HISS run on In₈Sn₃(110) surface (C2/m, no. 12), 4.3 Å thick film finished: theoretical energy band gap = 0.00 eV
HISS run on Mg₄Pd₅Au(101) surface (P4/mmm, no. 123), 12.6 Å thick film finished: theoretical energy band gap = 0.00 eV